trigonal As2 In3 P1 in P3m1, no. 156 was studied in DFT (LDA), where its atomic volume equals 26.9 Å3/atom.
monoclinic Al3 As1 Ga1 N1 P2 in Pm, no. 6 was studied in PET-OMAD-S (machine-learned potential), where its atomic volume equals 18.0 Å3/atom.
monoclinic C4 Ti2 V3 in C2/m, no. 12 (at 4 gigapascals) was studied in DFT (r2SCAN), where its atomic volume equals 10.1 Å3/atom.
orthorhombic Ag3 La4 Pd2 Zn3 in Fmm2, no. 42 was studied in hybrid DFT (HSE06), where its atomic volume equals 23.8 Å3/atom.
monoclinic K1 Se4 Te1 Tl1 in Cm, no. 8 (biaxially strained by +2.4% in the (001) plane) was studied in DFT (r2SCAN), where its atomic volume equals 31.4 Å3/atom.
Within rigid-ion Morse (force field), orthorhombic Mg2 O4 Ti1 in Pbam, no. 55 is found to have an atomic volume of 10.4 Å3/atom.
Within r2SCAN+SOC, V3Pd2 in I4/mmm is found to have an atomic volume of 13.9 Å3/atom.
hexagonal Ag3 Au3 Sn2 in P-6m2, no. 187 was studied in DFT (PBEsol), where its atomic volume equals 18.4 Å3/atom.